First-principles data

r2SCAN+rVV10 gives polar orthorhombic (Pca21) HfO$_2$ with Mg on 3.12% of the cation sites and compensating vacancies on 1.56% of the O sites (zero stress, one Hf$_{31}$MgO$_{63}$ special quasirandom structure (SQS)) a mass density of 10.293 g/cm³ and an effective IR-active phonon frequency of 309 cm^-1.
r2SCAN meta-GGA gives an O atom (bonded to 3 In and 1 Ga; 3.68 Å from the defect) at an O vacancy (charge +2; the missing O was bonded to 2 In, 1 Ga and 1 Zn; nearest metals In at 2.0 Å, Zn at 2.1 Å, Ga at 2.3 Å, In at 2.8 Å and In at 2.8 Å) in amorphous phase of InGaZnO$_4$ (3 K/ps quench) (remark: such values missed their lab check; a learned potential made the glass; includes a lasting rearrangement of the glass) a ¹⁷O NMR quadrupolar coupling parameter C_Q of -2.58 MHz and a η$_Q$ of 0.45.